Computed values

WC run on PbHf2 in I4/mcm finished: DOS within ~0.4 eV of E_F = 0.483 states/eV per atom
GGA-PBEsol run on YSrB2O6 in R-3 finished: Voigt–Reuss–Hill shear modulus = 32.49 GPa, VRH Young's modulus = 86.96 GPa, elastic modulus C11 = 164.5 GPa, elastic modulus C12 = 73.99 GPa, elastic modulus C13 = 69.78 GPa, elastic modulus C33 = 91.55 GPa
LDA run on InAg3Sr2 in Cm finished: DOS within ~0.4 eV of E_F = 0.554 states/eV per atom
r²SCAN run on ZrTaN2 in P-62m finished: phonon-limited basal-plane resistivity at 300 K = 25.73 μΩ cm, phonon contribution to the c-axis resistivity at 300 K = 52.50 μΩ cm, electron-phonon mass enhancement parameter λ = 0.529, mean free path of electrons at 300 K = 3.868 nm
HSE run on GaCr3 in Fm-3m (remark: without LO-TO splitting) finished: highest Γ-point phonon frequency = 235 1/cm
r²SCAN run on SnCdAsSb in R3m, +3% axial strain in the [0001] direction finished: lowest optical-branch frequency at the BZ center (negative for an imaginary mode) = 40.05 1/cm
GGA-PBEsol run on Mo2B3 in Imm2 finished: DOS within ~0.2 eV of E_F = 0.326 states/eV per atom, Voigt–Reuss–Hill shear modulus = 218.1 GPa, VRH Young's modulus = 531.5 GPa, ν (Hill average) = 0.219, longitudinal sound velocity v_l (polycrystalline) = 8.810 km s⁻¹, S-wave velocity of the polycrystalline material = 5.287 km s⁻¹
HSE run on strontium plumbate in C2/m finished: average bond length from Pb to its 6 closest atoms = 2.206 angstrom
WC run on Na2LiGaI4 in I4/mmm finished: lowest optical-branch frequency at the BZ center (negative for an imaginary mode) = -30.96 1/cm
r²SCAN+rVV10 run on CdIn2F4 in I4/mmm, +3.6% biaxial strain parallel to (001) finished: lowest optical-branch frequency at the BZ center (negative for an imaginary mode) = 55.54 1/cm
SevenNet-l3i5 (machine-learned potential) run on Hf4CN3 in Amm2 (remark: without LO-TO splitting) finished: highest Γ-point phonon frequency = 674 1/cm
LDA run on Ba2CaNbO6 in C2/m finished: DOS within ~0.2 eV of E_F = 0.944 states/eV per atom
GGA-PBEsol run on InB3As4 in P-4m2 finished: E_f = 0.14 eV atom⁻¹
GGA-PBEsol run on TaSiC2 in P6_3mc finished: elastic modulus C33 = 412.5 GPa, elastic modulus C44 = 55.43 GPa, ν (Hill average) = 0.300, longitudinal sound velocity v_l (polycrystalline) = 6.520 km s⁻¹, S-wave velocity of the polycrystalline material = 3.484 km s⁻¹, Debye temperature derived from elastic moduli = 504.0 K
HSE12s+SOC run on fluorite-type Sn2Pt finished: DOS within ~0.2 eV of E_F = 0.285 states/eV per atom, Fermi-surface average of v_F = 9.555 10⁵ m/s
optB88-vdW run on InCuGeS4 in I-4 finished: E_f = -0.60 eV atom⁻¹